{"compound": "Sr2AuN", "space_group": "R-3m", "method": "DFT (r2SCAN)", "softest optical mode frequency at q = 0 (negative if unstable) [cm⁻¹]": 62.44}
{"compound": "MgCd2S3", "space_group": "P-3m1", "system": "+4.5% biaxial strain in the (0001) plane", "method": "r2SCAN+D3(BJ)", "softest optical mode frequency at q = 0 (negative if unstable) [cm⁻¹]": 75.35, "average high-frequency dielectric constant": 6.752, "static refractive index n(0) averaged over directions": 2.598}